First-principles data

LiVF6 (C2/m), O substituting for F (site 2 of 2), 4.17% O; r²SCAN; net spin moment of the cell: 1 μB; largest spin moment on one atom: 0.860 μB
BiBO3 (P21/c), Hf substituting for Bi, 1 in 8; DFT-LDA; net spin moment of the cell: 1 μB; largest spin moment on one atom: 0.499 μB
In3P2As (Pmm2), In_As^0, calculated in a cell of 24 atoms; LAK (remark: doubtful: the moment doesn't fit the electron count, so bands are partly filled on this k-mesh); net spin moment of the cell: 0.779 μB; largest spin moment on one atom: 0.136 μB
KTaO3 (C2/m), Hf_Ta, 1 in every 6 substituted; DFT-LDA; net spin moment of the cell: 1 μB; largest spin moment on one atom: 0.427 μB